Computed values

InScSe2 (R-3m) by r2SCAN, harmonic -> lowest optical phonon at Γ (negative if imaginary) by r2SCAN 42 cm⁻¹, highest phonon at Γ without the LO shift by r2SCAN 270 cm⁻¹, lowest phonon among the waves that double the cell (negative if imaginary) by r2SCAN -8 cm⁻¹, most imaginary phonon (negative, or 0 if there is none) by r2SCAN -8 cm⁻¹, top of the phonon spectrum by r2SCAN 291 cm⁻¹
MgSc2N (R-3m), (10-14) facet by r2SCAN -> surface energy 1.17 J/m²
PrGaO3 (Pnma) by r2SCAN (on a learned potential's structures, which DFT didn't relax again where its forces were small, with any size correction from that potential's own relaxations) -> migration barrier for interstitial Cu along the easiest path 0.549 eV
CaV4O10 (P-1) by r2SCAN+U -> volume 12.4 Å³ per atom
ordered inverse spinel zinc orthotitanate, neutral vacancy on the O sublattice by r2SCAN -> change of the net moment by a vacancy 0.00 μB
Y4N2Se2S (C2/m) by r2SCAN -> energy of formation -2.17 eV per atom
PbCaBa (Pnma) by HSE06 -> calculated band gap 0.58 eV
Zn3SeS2 (Cc) by DD-r2SCANH with spin-orbit coupling -> calculated band gap 3.43 eV
Sc5Te2 (Cmcm), (010) facet by r2SCAN -> adsorption energy of whole NH3 in r2SCAN -0.93 eV
N8H32SiTe3Br24 (Pm-3m) by HSE06+D3 -> net moment 0.00 μB per atom
ScLa15Si24O72 (P1) by r2SCAN -> density 4.10 g/cm³, energy above competing phases 46 meV/atom, cohesive energy 6.73 eV/atom
CuIn2Se3I (Cm) by HSE06 -> calculated least direct gap 1.25 eV, calculated band gap with spin-orbit coupling 1.18 eV